First-principles data

r²SCAN run on MnFeAl(21-30) surface (space group P63/mmc, #194) (remark: perhaps lowered by a distortion) finished: γ_surf = 2.0 J/m²
r²SCAN run on Fe3Ni(211) surface (space group P4/mmm, #123) finished: γ_surf = 2.5 J/m²
r²SCAN run on Ti2B2O7(100) surface (space group C2/m, #12) finished: γ_surf = 0.6 J/m²
r²SCAN run on CrS(100) surface (space group P63/mmc, #194) finished: γ_surf = 0.6 J/m²
r2SCAN+rVV10 run on NaScTe2 (space group R-3m), (0001) surface finished: γ_surf = 0.5 J/m²
r²SCAN run on V8WGe (space group I41/a), (121) surface finished: γ_surf = 2.7 J/m²
r²SCAN run on Mn2Ir(103) surface (space group I4/mmm, #139) finished: γ_surf = 2.1 J/m²
r²SCAN run on Li2HgZnI4 (space group I-42m), (211) surface finished: γ_surf = 0.0 J/m²
GGA-PBEsol run on Fe4Be3Si(213) surface (space group I4/mcm, #140) finished: γ_surf = 2.6 J/m²
r2SCAN+rVV10 run on Bi2Mg8Te5 (space group I-4m2), (100) surface finished: γ_surf = 0.5 J/m²
r2SCAN+rVV10 run on Tl2Re3Cl18(10-1) surface (space group P1, #1) (remark: may be polar) finished: γ_surf = 0.2 J/m²
r²SCAN run on Rh2GaAs (space group Pmn21), (100) surface finished: γ_surf = 1.4 J/m²